* amorphous In2O3 (a-In2O3), O atom (bonded to 3 In; 3.75 Å from the defect) at interstitial H (charge +1; as a hydroxyl; nearest metals In at 2.6 Å, In at 2.6 Å, In at 2.6 Å, In at 3.1 Å and In at 3.5 Å): HSE06 on r2SCAN geometries (remark: such values missed their lab check; a learned potential made the glass) ¹⁷O QCC (C_Q) 6.03 MHz
* a-InGaZnO4 at a low density of 5.24 g/cm³, O atom (bonded to 2 In, 1 Ga and 1 Zn at 1.93 to 2.33 Å), quenched sample no. 7, free of defects: r2SCAN meta-GGA (remark: such values missed their lab check; a learned potential made the glass; the sign means little, as η is near 1) ¹⁷O QCC (C_Q) -2.40 MHz, EFG asymmetry parameter η 0.90
* amorphous In-Ga-Zn-O (In:Ga:Zn = 5:1:3), O atom (bonded to 3 In at 2.07 to 2.10 Å), quenched sample no. 2, free of defects: r2SCAN meta-GGA (remark: such values missed their lab check; a learned potential made the glass) ¹⁷O QCC (C_Q) 3.62 MHz, EFG asymmetry parameter η 0.62
* amorphous In-Ga-Zn-O (In:Ga:Zn = 3:1:2), O atom (bonded to 4 In; 3.58 Å from the defect) at interstitial H (charge -1; as a hydroxyl; nearest metals Zn at 2.3 Å, Zn at 2.5 Å, In at 2.6 Å, In at 2.6 Å and In at 2.9 Å): r2SCAN meta-GGA (remark: such values missed their lab check; a learned potential made the glass; it may ionize in a larger cell; metals trap two of the electrons, and in HSE06 such forms are almost never as stable as charge +1) ¹⁷O QCC (C_Q) 2.83 MHz, EFG asymmetry parameter η 0.09
* amorphous In-Ga-Zn-O (In:Ga:Zn = 2:1:1), O atom (bonded to 2 Ga and 1 Zn; to 1 In, 2 Ga and 1 Zn without the defect; 1.97 Å from the defect) at interstitial H (charge -1; as a hydroxyl; nearest metals Ga at 2.4 Å, Ga at 2.7 Å, In at 2.7 Å, Ga at 2.8 Å and Ga at 3.1 Å): HSE06 on r2SCAN geometries (remark: such values missed their lab check; a learned potential made the glass; the structure isn't a minimum in HSE06; it may ionize in a larger cell; metals trap two of the electrons, and in HSE06 such forms are almost never as stable as charge +1) ¹⁷O QCC (C_Q) 4.08 MHz
* amorphous InZnO_x (In/Zn = 1/3), O atom (bonded to 4 Zn; 2.74 Å from the defect) at an O vacancy holding one H (charge +1; as H on metal; the missing O was bonded to 2 In and 1 Zn; nearest metals Zn at 1.8 Å, In at 2.1 Å, Zn at 2.7 Å, In at 2.7 Å and Zn at 2.9 Å): HSE06 on r2SCAN geometries (remark: such values missed their lab check; a learned potential made the glass; includes a lasting rearrangement of the glass) ¹⁷O QCC (C_Q) 2.76 MHz
* amorphous InZnO_x (In/Zn = 1/2), O atom (bonded to 2 In and 2 Zn; 3.01 Å from the defect) at interstitial H (charge +1; as a hydroxyl; nearest metals Zn at 2.4 Å, Zn at 2.6 Å, Zn at 2.6 Å, Zn at 2.6 Å and Zn at 2.7 Å): HSE06 on r2SCAN geometries (remark: such values missed their lab check; a learned potential made the glass; the structure isn't a minimum in HSE06) ¹⁷O QCC (C_Q) -3.49 MHz
* amorphous In-Ga-Zn-O (In:Ga:Zn = 4:2:3), O atom (bonded to 2 In and 2 Zn at 1.92 to 2.53 Å), quenched sample no. 4, free of defects: r2SCAN meta-GGA (remark: such values missed their lab check; a learned potential made the glass) ¹⁷O QCC (C_Q) 3.47 MHz, EFG asymmetry parameter η 0.47
* amorphous GaZnO_x (Ga/Zn = 2/1), O atom (bonded to 2 Ga and 1 Zn; 2.58 Å from the defect) at an O vacancy holding one H (charge -1; as H on metal; the missing O was bonded to 3 Ga; nearest metals Ga at 1.4 Å, Ga at 1.6 Å, Ga at 2.2 Å, Ga at 3.4 Å and Zn at 3.4 Å): r2SCAN meta-GGA (remark: such values missed their lab check; a learned potential made the glass; metals trap two of the electrons, and in HSE06 such forms are almost never as stable as charge +1) ¹⁷O QCC (C_Q) 5.83 MHz, EFG asymmetry parameter η 0.37
* amorphous InGaO_x (In/Ga = 2/1), O atom (bonded to 3 In; to 3 In and 1 Ga without the defect; 2.90 Å from the defect) at interstitial H (charge +1; as a hydroxyl; nearest metals In at 2.6 Å, In at 2.6 Å, In at 2.9 Å, In at 3.2 Å and Ga at 3.4 Å): r2SCAN meta-GGA (remark: such values missed their lab check; a learned potential made the glass) ¹⁷O QCC (C_Q) 2.32 MHz, EFG asymmetry parameter η 0.09